First-principles data

Zn2P2O7 (zinc pyrophosphate) (C2/c) | r2SCAN+rVV10 | calculated density: 4.25 g/cm³ | formation energy with respect to competing phases: -20 meV atom⁻¹ | cohesive energy of the solid: 4.99 eV per atom [measured: density 4.1 g/cm³ (α, directly measured density)]
Y4RuGa (P21/m) | r2SCAN | calculated density: 5.81 g/cm³ | formation energy with respect to competing phases: 75 meV atom⁻¹ | cohesive energy of the solid: 4.65 eV per atom | DOS(EF): 0.69 per eV per atom